DFT results

rev-vdW-DF2 run on CCHCH2O + O → CCHCHO + OH reaction with all species adsorbed on Co(0001) (remark: this method missed its lab check) finished: E_a relative to separately adsorbed reactants = 1.11 eV
LC-ωPBE run on dangling bond of Si3≡C• type near the SiO2 interface with both polar faces of 4H-SiC (model 2), 0.8 Å into the 4H-SiC from interface 2, the C face, (000-1), of 4H-SiC against SiO2, total charge 0, reaction: C• + H2 → C-H + H (remark: one path at one site in one model; the same calculation in HSE06 missed its lab check) finished: forward reaction barrier = 0.49 eV, activation energy of the reverse reaction = 0.61 eV, E_FS − E_IS = -0.12 eV
ωB97M-V//r2SCAN+rVV10 run on EtOH adsorbed on bare monoclinic HfO2(-111), 0.76 intact molecules per nm² finished: adsorption energy (negative if bound) = -1.61 eV
HSE06 on r2SCAN geometries run on a-In–Ga–Zn–O with cation ratio In:Ga:Zn = 3:2:1, Ga atom (neighbours O at 1.82, 1.87, 1.88 and 1.90 Å; nearest metal Zn at 2.99 Å; 2.31 Å from the defect) at an O vacancy (charge +1; the missing O was bonded to 2 In and 2 Ga; nearest metals In at 2.1 Å, Ga at 2.3 Å, In at 2.3 Å, Ga at 2.4 Å and In at 3.0 Å) (remark: not checked against measurements; a learned potential made the glass; it may ionize in a larger cell; this method's Ga and In couplings were 30 to 70% too small in two measured radicals; the isotropic part lacks core polarization; this form is never the stable one in HSE06) finished: ⁶⁹Ga isotropic hyperfine coupling constant = 104 MHz, ⁶⁹Ga principal HFCC (smallest in magnitude) = 100 MHz, principal ⁶⁹Ga HFCC (middle in magnitude) = 101 MHz, largest-magnitude ⁶⁹Ga A-tensor principal component = 112 MHz
scalar-relativistic CCSD(T) run on single gas-phase pair of neutral Mn and Kr atoms, lowest state found, referenced to the free atoms (remark: not checked against measurements) finished: interaction potential at an internuclear distance of 0.35 Å = 4192.0 eV, interaction potential at an internuclear distance of 0.4 Å = 2856.2 eV, interaction potential at an internuclear distance of 0.45 Å = 2019.0 eV, interaction potential at an internuclear distance of 0.5 Å = 1478.6 eV, interaction potential at an internuclear distance of 0.6 Å = 846.2 eV, interaction potential at an internuclear distance of 0.7 Å = 505.0 eV
harmonic transition-state theory on RPBE//rev-vdW-DF2 run on HCN(a) → CN(a) + H(a) on the Cu(111) facet finished: common logarithm of the rate constant of the back reaction in s⁻¹ per site, at 300 °C and unit coverages = 2.0, log10 of the fraction of gas-phase collisions with the surface that lead to reaction at 300 °C = -11.1
DFT (r2SCAN) run on S substituting for Si at the coincidence interface of B20 CoSi(001) with Ru(0001), 1 solute per 0.96 nm², 5:15 surface unit cell match, twist angle 11.6°, Ru strain 2.5% and -1.4% (remark: this method missed its lab check; an idealized interface, with no sites tried inside the Ru; the host has moments that may be an artifact; the interface was relaxed in a higher electronic state; the conductor would break within itself first) finished: Rice-Wang strengthening energy per solute atom (positive = strengthening, negative = embrittling), solute remaining on the Ru surface = -1.61 eV, ΔW_sep (solute on the Ru fracture surface) = -0.27 J/m^2
rev-vdW-DF2 on r2SCAN+rVV10 geometries run on single Ga atom on free-standing monolayer 1H-MoS2 with a V_MoS3 vacancy complex (one Mo and three neighbouring S, cut from the upper face) (remark: not checked against measurements; leaving the opening costs more) finished: penetration barrier through the sheet from the most stable site = 0.52 eV